Computed values

According to HSE06 hybrid DFT, ordered GeS<sub>0.2</sub>Se<sub>0.6</sub>Te<sub>0.2</sub> (11-20) [No. 160] (film thickness 5.9 Å) has an average nearest-neighbor distance ⟨d<sub>NN</sub>⟩ of 2.444 angstrom, a film thickness measured between the outermost atomic centers of 4.150 angstrom and a shortest nearest-neighbor distance of 2.188 angstrom.
According to r2SCAN meta-GGA, the (101) surface of Hf4FeSi [P4/mcc] (6.1 Å film) has an average nearest-neighbor distance ⟨d<sub>NN</sub>⟩ of 2.577 angstrom, a film thickness measured between the outermost atomic centers of 4.700 angstrom and a shortest nearest-neighbor distance of 2.486 angstrom.
According to HSE06 hybrid DFT, the (100) surface of Ga5As3Sb2 [I-4m2] (4.1 Å film) has an average nearest-neighbor distance ⟨d<sub>NN</sub>⟩ of 2.453 angstrom, a film thickness measured between the outermost atomic centers of 3.238 angstrom and a shortest nearest-neighbor distance of 2.393 angstrom.
According to r2SCAN meta-GGA, BiHfZr (010) [No. 62] (film thickness 7.8 Å) has an average nearest-neighbor distance ⟨d<sub>NN</sub>⟩ of 2.946 angstrom, a film thickness measured between the outermost atomic centers of 6.401 angstrom and a shortest nearest-neighbor distance of 2.917 angstrom.
At the r2SCAN meta-GGA level, the (0001) surface of Co3Ga4 [R-3m] (19.2 Å film) shows an average nearest-neighbor distance ⟨d<sub>NN</sub>⟩ of 2.410 angstrom, a film thickness measured between the outermost atomic centers of 17.71 angstrom and a shortest nearest-neighbor distance of 2.373 angstrom.
At the r2SCAN meta-GGA level, Ag<sub>2</sub>S<sub>6</sub>TeV<sub>3</sub> (10-10) [No. 189] (film thickness 14.1 Å) shows an average nearest-neighbor distance ⟨d<sub>NN</sub>⟩ of 2.368 angstrom, a film thickness measured between the outermost atomic centers of 13.02 angstrom and a shortest nearest-neighbor distance of 2.171 angstrom.
According to HSE06 hybrid DFT, Ba<sub>4</sub>Br<sub>4</sub>Ge (001) [No. 12] (film thickness 10.0 Å) has an average nearest-neighbor distance ⟨d<sub>NN</sub>⟩ of 3.243 angstrom, a film thickness measured between the outermost atomic centers of 7.955 angstrom and a shortest nearest-neighbor distance of 3.142 angstrom.
According to r2SCAN meta-GGA, the (110) surface of Ra2CaWO6 [Fm-3m] (9.0 Å film) has an average nearest-neighbor distance ⟨d<sub>NN</sub>⟩ of 2.143 angstrom, a film thickness measured between the outermost atomic centers of 8.552 angstrom and a shortest nearest-neighbor distance of 1.814 angstrom.
According to HSE06 hybrid DFT, As<sub>2</sub>CaHgSr (010) [No. 36] (film thickness 17.0 Å) has an average nearest-neighbor distance ⟨d<sub>NN</sub>⟩ of 2.835 angstrom, a film thickness measured between the outermost atomic centers of 14.91 angstrom and a shortest nearest-neighbor distance of 2.630 angstrom.
According to r2SCAN meta-GGA, the (110) surface of WAs [I41md] (5.9 Å film) has an average nearest-neighbor distance ⟨d<sub>NN</sub>⟩ of 2.521 angstrom, a film thickness measured between the outermost atomic centers of 4.901 angstrom and a shortest nearest-neighbor distance of 2.442 angstrom.
According to r2SCAN meta-GGA, CoSSe (001) [No. 198] (film thickness 8.3 Å) has an average nearest-neighbor distance ⟨d<sub>NN</sub>⟩ of 2.264 angstrom, a film thickness measured between the outermost atomic centers of 7.120 angstrom and a shortest nearest-neighbor distance of 2.207 angstrom.
At the DFT (PBEsol) level, a (100)-oriented slab of CoGe<sub>2</sub> (thickness of about 7 Å, with substitution of the outermost Co by Ni) shows an average nearest-neighbor distance ⟨d<sub>NN</sub>⟩ of 2.403 angstrom, a height difference Δz between the highest and lowest atoms of 5.619 angstrom and a distance from a substituted site to the nearest host atom in the film of 2.362 angstrom.
At the r2SCAN meta-GGA level, AuFeLa<sub>3</sub> (010) [No. 12] (film thickness 3.8 Å) shows an average nearest-neighbor distance ⟨d<sub>NN</sub>⟩ of 2.537 angstrom, a film thickness measured between the outermost atomic centers of 2.651 angstrom and a shortest nearest-neighbor distance of 2.138 angstrom.
According to r2SCAN meta-GGA, the (100) surface of Ag3Zn4Al4 [P-1] (14.1 Å film) has an average nearest-neighbor distance ⟨d<sub>NN</sub>⟩ of 2.656 angstrom, a film thickness measured between the outermost atomic centers of 12.92 angstrom and a shortest nearest-neighbor distance of 2.585 angstrom.
At the r2SCAN meta-GGA level, the (110) surface of CrRh [P4/mmm] (5.5 Å film) shows an average nearest-neighbor distance ⟨d<sub>NN</sub>⟩ of 2.608 angstrom, a film thickness measured between the outermost atomic centers of 4.167 angstrom and a shortest nearest-neighbor distance of 2.605 angstrom.
At the r2SCAN meta-GGA level, In<sub>2</sub>Ti (100) [No. 65] (film thickness 4.2 Å) shows an average nearest-neighbor distance ⟨d<sub>NN</sub>⟩ of 2.796 angstrom, a film thickness measured between the outermost atomic centers of 3.306 angstrom and a shortest nearest-neighbor distance of 2.660 angstrom.
According to r2SCAN meta-GGA, ordered ZrZnGa<sub>0.5</sub>Al<sub>0.5</sub> (11-20) [No. 187] (film thickness 4.3 Å) has an average nearest-neighbor distance ⟨d<sub>NN</sub>⟩ of 2.773 angstrom, a film thickness measured between the outermost atomic centers of 2.691 angstrom and a shortest nearest-neighbor distance of 2.757 angstrom.
According to r2SCAN meta-GGA, NiSi (100) [No. 59] (film thickness 4.4 Å) has an average nearest-neighbor distance ⟨d<sub>NN</sub>⟩ of 2.299 angstrom, a film thickness measured between the outermost atomic centers of 2.811 angstrom and a shortest nearest-neighbor distance of 2.276 angstrom.
At the r2SCAN meta-GGA level, BiMg<sub>5</sub> (10-10) [No. 155] (film thickness 8.0 Å) shows an average nearest-neighbor distance ⟨d<sub>NN</sub>⟩ of 3.044 angstrom, a film thickness measured between the outermost atomic centers of 6.586 angstrom and a shortest nearest-neighbor distance of 2.976 angstrom.
At the r2SCAN meta-GGA level, Pd<sub>5</sub>Sc<sub>4</sub>Y (101) [No. 123] (film thickness 6.5 Å) shows an average nearest-neighbor distance ⟨d<sub>NN</sub>⟩ of 2.692 angstrom, a film thickness measured between the outermost atomic centers of 5.335 angstrom and a shortest nearest-neighbor distance of 2.596 angstrom.
According to r2SCAN meta-GGA, La<sub>4</sub>Mg<sub>3</sub>Y (110) [No. 123] (film thickness 8.2 Å) has an average nearest-neighbor distance ⟨d<sub>NN</sub>⟩ of 3.363 angstrom, a film thickness measured between the outermost atomic centers of 5.598 angstrom and a shortest nearest-neighbor distance of 3.319 angstrom.
According to r2SCAN meta-GGA, HfPd<sub>4</sub>Pt<sub>3</sub> (010) [No. 71] (film thickness 4.0 Å) has an average nearest-neighbor distance ⟨d<sub>NN</sub>⟩ of 2.663 angstrom, a film thickness measured between the outermost atomic centers of 2.431 angstrom and a shortest nearest-neighbor distance of 2.589 angstrom.
At the r2SCAN meta-GGA level, AuLiP<sub>2</sub> (010) [No. 12] (film thickness 11.3 Å) shows an average nearest-neighbor distance ⟨d<sub>NN</sub>⟩ of 2.299 angstrom, a film thickness measured between the outermost atomic centers of 10.50 angstrom and a shortest nearest-neighbor distance of 2.134 angstrom.
According to DFT (PBEsol), Ni<sub>2</sub>Pt (010) [No. 12] (film thickness 3.7 Å) has an average nearest-neighbor distance ⟨d<sub>NN</sub>⟩ of 2.444 angstrom, a film thickness measured between the outermost atomic centers of 1.826 angstrom and a shortest nearest-neighbor distance of 2.417 angstrom.